r2SCAN+rVV10 predicts that a slab model of the tetragonal HfO2 (001) surface (P42/nmc, free-standing, 6 cation layers) (planes indexed in a 3.6 Å × 3.6 Å × 5.2 Å cell, peroxide-type O adatom coverage of 2 per 25 Å² cell on each face) (remark: not checked against measurements; it may have no barrier to the lower form; only metastable) has a relative change in interlayer spacing from the bulk value for cation layers 1 and 2 (layer 1 at the face with the higher vacuum level) of 1.9 %, a relative change in interlayer spacing from the bulk value for cation layers 2 and 3 (layer 1 at the face with the higher vacuum level) of 0.9 %, a relative change in interlayer spacing from the bulk value for cation layers 3 and 4 (layer 1 at the face with the higher vacuum level) of 0.3 %, a relative change in interlayer spacing from the bulk value for cation layers 4 and 5 (layer 1 at the face with the higher vacuum level) of 0.2 % and a relative change in interlayer spacing from the bulk value for cation layers 5 and 6 (layer 1 at the face with the higher vacuum level) of -0.2 %.